Calculated properties

[r2SCAN] KLi₂AsBr₆ [R3̄] (remark: doubtful: it includes the strain energy of another functional's geometry): formation energy = -1.39 eV/atom
[MACE-MPA-0 (machine-learned potential)] magnesium cadmium mercury sulfide MgCd₃Hg₃S₇ [P1], Al replacing Hg (Al_Hg) (site 1 of 3), 1 out of 6: substitution energy E_sub = -1.98 eV